DFT results

Within PET-OMAD-S (machine-learned potential), Ba₂Sr₂Cd₄Si₃Ge in I4mm is found to have a lowest q = 0 optical phonon frequency ν_opt (minus sign if imaginary) of 63.27 1/cm. CsHS in P2₁/m was studied in PBEsol, where its lowest q = 0 optical phonon frequency ν_opt (minus sign if imaginary) equals 14.36 1/cm, its mean clamped-ion dielectric constant equals 2.985 and its n_∞ (orientational average) equals 1.728. CrCdGaF₆ in P312 was studied in r2SCAN, where its lowest q = 0 optical phonon frequency ν_opt (minus sign if imaginary) equals 48.40 1/cm. Within PBEsol, Pb₂CaAsBr₂Cl in P4/mmm (using the Pb₂CaSbBr₂Cl cell parameters) is found to have a lowest q = 0 optical phonon frequency ν_opt (minus sign if imaginary) of -66.38 1/cm. Within PBEsol, MgZnO₂ in Pmmn (biaxially strained by +1% in the (100) plane) is found to have a lowest q = 0 optical phonon frequency ν_opt (minus sign if imaginary) of 128.2 1/cm, a mean κ_lat (T = 300 K) of 10.10 W/mK and an isotropic average of the lattice thermal conductivity tensor at 300 K in the absence of isotopic disorder of 10.23 W/mK. Within HISS, Cd2BiSbO6 in R-3 is found to have a lowest q = 0 optical phonon frequency ν_opt (minus sign if imaginary) of 66.33 1/cm. Rh₂NiInB in P4/mmm was studied in MACE-MPA-0 (machine-learned potential), where its lowest q = 0 optical phonon frequency ν_opt (minus sign if imaginary) equals 101.3 1/cm. Cs₂Na₂ZrS₃Se in P1 was studied in r2SCAN, where its lowest q = 0 optical phonon frequency ν_opt (minus sign if imaginary) equals 29.88 1/cm, its mean clamped-ion dielectric constant equals 3.027 and its n_∞ (orientational average) equals 1.740. CsRbLa₂O₄ in P6̄m2 ((0001) biaxial strain, ε_∥ = +3%, ε_⊥ = 0) was studied in r2SCAN, where its lowest q = 0 optical phonon frequency ν_opt (minus sign if imaginary) equals 30.72 1/cm, its mean clamped-ion dielectric constant equals 3.665, its n_∞ (orientational average) equals 1.915 and its birefringence (n_e − n_o) equals -0.129. NiGeO₃ in R3c was studied in r2SCAN (remark: not the ground state), where its lowest q = 0 optical phonon frequency ν_opt (minus sign if imaginary) equals 197.8 1/cm. Li₂TlPBr₆ in R3̄ was studied in HSE06, where its lowest q = 0 optical phonon frequency ν_opt (minus sign if imaginary) equals -38.10 1/cm. LiTiCu₄ in F4̄3m (using the LiZrCu₄ cell parameters) was studied in r2SCAN, where its lowest q = 0 optical phonon frequency ν_opt (minus sign if imaginary) equals 90.86 1/cm. Within PBEsol, TaAu₄ in I4/m is found to have a lowest q = 0 optical phonon frequency ν_opt (minus sign if imaginary) of 81.24 1/cm. HfNb₅Pd₂ in Immm (biaxially strained by -2% in the (100) plane) was studied in r2SCAN, where its lowest q = 0 optical phonon frequency ν_opt (minus sign if imaginary) equals 75.48 1/cm. Within PBEsol, TiV₃ in P4/nmm is found to have a lowest q = 0 optical phonon frequency ν_opt (minus sign if imaginary) of 37.85 1/cm. Within rVV10, Zr₂SnS₅Se in P3m1 (P = 1 GPa) is found to have a lowest q = 0 optical phonon frequency ν_opt (minus sign if imaginary) of 27.41 1/cm.